Calculations on the reaction O-H* + O-Zr(NMe2)3* → (O)2Zr(NMe2)2* + HNMe2 (later ligand exchange; following O-H* + Zr(NMe2)4 → O-Zr(NMe2)3* + HNMe2; the grafted Zr is bonded to one O and one OH of the surface) on α-cristobalite SiO₂(101) with a single-silanol density of 4.9 nm⁻² (periodic cell with a 1.63 nm² cross section) with RPBE//r2SCAN+rVV10 (remark: r2SCAN+rVV10 missed its lab check on barriers; the starting surface has a lower form) yield an energy barrier of 0.03 eV, a reverse barrier from the adsorbed products of 0.81 eV and an overall activation energy (maximum energy increase from any state to any later state, including desorption) of 0.03 eV.